tetragonal nickel boride (Ni₂B) (space group I4/mcm) by PBE => electronic density of states near the Fermi level (within about 0.4 eV) 0.626 states/eV per atom
monoclinic ZrGe₂SiO₈ (space group C2/m) by r2SCAN => calculated largest gap near EF 3.017 eV, calculated energy of the lowest unoccupied state relative to the highest occupied state 3.017 eV
monoclinic AlGaPSb (space group Pm) by PBE => volume per atom 25 Å³/atom
A15 Ti3Ir (space group Pm-3n) by PBEsol => electronic density of states near the Fermi level (within about 0.4 eV) 1.312 states/eV per atom
rhombohedral PbSnSTe (space group R3m), (112̄0)-oriented surface, 8.6 Å thick by PBE => CBM depth below vacuum 3.5 eV
Hf2TiS6 (space group C2/m), sheet, 1 layer by r2SCAN+D3(BJ) => calculated band gap 0.9 eV
trigonal Pd-Ni compound PdNi₂ (space group P3̄m1) by PBEsol => electronic density of states near the Fermi level (within about 0.2 eV) 1.659 states/eV per atom, average band velocity magnitude at EF 2.596 10⁵ m/s, spin polarization near the Fermi level -77.39 %, maximum atom-resolved spin moment 0.781 μB, Voigt–Reuss–Hill shear modulus 87.74 GPa, VRH Young's modulus 231.0 GPa
monoclinic Pd-Ni compound Pd₂Ni₃ (space group C2/m), (001)-oriented surface, 5.5 Å thick by PBEsol => magnetization M 0.6 μ_B/atom